Calculated properties

Crystal  Symmetry  Case  Functional  Remark  Result
orthorhombic Ti2N2O  No. 36  -  SevenNet-l3i5+D3(BJ) (machine-learned potential)  -  shear modulus (Hill average) 18.77 GPa; Young's modulus (Hill average) 51.53 GPa; Poisson's ratio (Hill average) 0.372; longitudinal speed of sound in a polycrystal 5.692 km/s; transverse speed of sound in a polycrystal 2.566 km/s; elastic Debye temperature 340.0 K
orthorhombic Ba3PbO4  No. 38  -  HSE06 hybrid DFT  -  lattice constant a 5.362 Å; lattice constant b 7.885 Å; lattice constant c 7.767 Å; density 6.910 g/cm³; mean distance to the nearest neighbour 2.505 Å
orthorhombic Fe2CoPt2Ni3  No. 47  -0.75% [100] uniaxial strain  DFT (PBEsol)  -  density of states within about 0.2 eV of the Fermi level 0.681 states/eV per atom; spin polarisation near the Fermi level -43.66 %; largest spin moment on one atom 2.914 μB; energy relative to the unstrained cell 0.481 meV/atom; uniaxial stress, positive in tension -1.463 GPa
tetragonal FeMnAl2  No. 123  -  DFT (PBEsol)  -  density 5.687 g/cm³; mean distance to the nearest neighbour 2.469 Å; lattice constant a 2.851 Å; lattice constant c 5.918 Å; mean distance from the Mn site to its 8 nearest neighbours 2.568 Å
Fe3GaZn2  P4/mmm  -  DFT (PBEsol)  without LO-TO splitting  highest zone-center phonon 270 cm⁻¹
monoclinic Pt3Si  -  ε_biax = +1.5% in the (001) plane  HSEsol  -  density of states within about 0.2 eV of the Fermi level 0.145 states/eV per atom
tetragonal Ni4Cu3  No. 139  ε_biax = -1.5% in the (001) plane  MACE-MPA-0 (machine-learned potential)  -  volume 11 Å³ per atom
tetragonal Sr2Li2CoO2Se2  No. 139  -  DFT (PBEsol)  -  density 4.856 g/cm³; mean distance to the nearest neighbour 2.344 Å; lattice constant a 3.898 Å; lattice constant c 19.72 Å; mean distance from the Li site to its 8 nearest neighbours 2.635 Å
orthorhombic SrSn2Se3  No. 71  +1.2% [010] uniaxial strain  HSE06 hybrid DFT  -  computed band gap 1.0 eV
trigonal KCdCrBr6  No. 149  ε_biax = -0.5% in the (0001) plane  HSE06 hybrid DFT  -  computed band gap 3.2 eV
tetragonal TaCrIr6  No. 123  -  EV93  doubtful  refractive index at 589 nm 4.558
tetragonal ordered Ba0.75Ca0.25TaIr  No. 107  -  r2SCAN meta-GGA  -  volume 27 Å³ per atom